Computed values

| Compound | Symmetry | Case | Method | Result |
|---|---|---|---|---|
| Ti4Te3SeH4I4 | R3m | on the lattice of Hf4Te3SeH4I4 | HSE06 hybrid DFT | calculated smallest direct gap 1.759 eV |
| Mg7MnO8 | P4/mmm | - | HSE06 hybrid DFT | calculated band gap 2.32 eV |